[HSE06] 4H-SiC (space group P63mc), vacancy of Si next to interstitial H, 4H polytype, charge 0, spin 3/2, on the hexagonal site of Si, about C3v symmetry, nucleus: H with 1 C at 1.11 Å, part of the defect, 2.54 Å from the atom with the most spin (remark: a state with opposed spins is lower; not HSE06's ground state): ¹H Fermi contact coupling = 3.19 MHz, ¹H anisotropic hyperfine constant b (A∥ = a + 2b) = 2.72 MHz, Voronoi atomic spin population ρ = 0.097 electrons, site-projected net spin of s character (PAW sphere) = 0.003 electrons, p-orbital spin population in the atom's PAW sphere = 0.004 electrons
[HSE06] w-AlN, hydrogen at an interstitial site neighboring a vacant aluminum site, charge -1, spin 1/2, about Cs symmetry, nucleus: H with 1 N at 1.03 Å, part of the defect, 2.65 Å from the atom with the most spin: ¹H Fermi contact coupling = 0.77 MHz, ¹H anisotropic hyperfine constant b (A∥ = a + 2b) = 3.88 MHz, Voronoi atomic spin population ρ = 0.006 electrons
[HSE06] monoclinic HfO2 (space group No. 14), hydrogen at an interstitial site neighboring nitrogen substituting for oxygen, charge -1, spin 1/2, on the O site with 3 Hf at a mean 2.08 Å, about C1 symmetry, nucleus: H with 1 N at 1.03 Å and 2 Hf at 2.39 to 2.48 Å, part of the defect, 2.39 Å from the atom with the most spin (remark: this charge is never the stable one): ¹H Fermi contact coupling = 6.54 MHz, ¹H anisotropic hyperfine constant b (A∥ = a + 2b) = 1.86 MHz, Voronoi atomic spin population ρ = 0.011 electrons, site-projected net spin of s character (PAW sphere) = 0.002 electrons
[DD-PBE0 on HSE06 geometries] diamond cubic Si (space group Fd-3m), vacancy of Si next to interstitial H, charge -1, spin 1, about C3v symmetry, nucleus: H with 1 Si at 1.48 Å, part of the defect, 2.72 Å from the atom with the most spin (remark: the ground state is unsure): ¹H Fermi contact coupling = -1.52 MHz, ¹H anisotropic hyperfine constant b (A∥ = a + 2b) = 0.46 MHz, Voronoi atomic spin population ρ = 0.086 electrons
[PBEsol on HSE06 geometries] Si2N2O (space group Cmc21), vacancy of N next to interstitial H, charge -1, spin 1/2, about C1 symmetry, nucleus: H with 1 Si at 1.54 Å, part of the defect, 1.54 Å from the atom with the most spin (remark: this charge is never the stable one): ¹H Fermi contact coupling = 88.2 MHz, ¹H anisotropic hyperfine constant b (A∥ = a + 2b) = -4.18 MHz, Voronoi atomic spin population ρ = 0.123 electrons
[HSE06] α-Al2O3 (space group No. 167), hydrogen at an interstitial site, charge 0, spin 1/2, about S6 symmetry, nucleus: H with 2 Al at 1.93 Å and 6 O at 2.03 Å, part of the defect and with the most spin (remark: this charge is never the stable one): ¹H Fermi contact coupling = 1420 MHz, ¹H anisotropic hyperfine constant b (A∥ = a + 2b) = 8.29 MHz, Voronoi atomic spin population ρ = 0.661 electrons, site-projected net spin of s character (PAW sphere) = 0.369 electrons, p-orbital spin population in the atom's PAW sphere = 0.001 electrons
[DD-PBE0 on HSE06 geometries] alpha-quartz SiO2 (space group No. 154), hydrogen at an interstitial site neighboring hafnium substituting for silicon, charge 0, spin 1/2, about C1 symmetry, nucleus: H with 6 O at 2.30 to 2.53 Å and 1 Hf at 2.34 Å, part of the defect and with the most spin (remark: this charge is never the stable one): ¹H Fermi contact coupling = 1413 MHz, ¹H anisotropic hyperfine constant b (A∥ = a + 2b) = 5.11 MHz, Voronoi atomic spin population ρ = 0.823 electrons